When GaGe₂Lu₃Mg₂O₁₂ (I4₁/a, tetragonal) is calculated with DFT (r2SCAN), the cell volume per atom is 11.4 Å^3/atom.
We ran r²SCAN+rVV10 on Td-tungsten ditelluride and found that its cell volume per atom is 26.3 Å^3/atom.
We ran DFT (r2SCAN) on magnesium dichromate (R3̄m, rhombohedral) and found that its cell volume per atom is 18.3 Å^3/atom.
We ran r²SCAN+rVV10 on F₈TaTl (P1̄, triclinic) and found that its cell volume per atom is 14.1 Å^3/atom.